Within r2SCAN meta-GGA, orthorhombic Ti3Sn is found to have a distance from Ti to its farthest first-shell neighbor of 3.055 Å.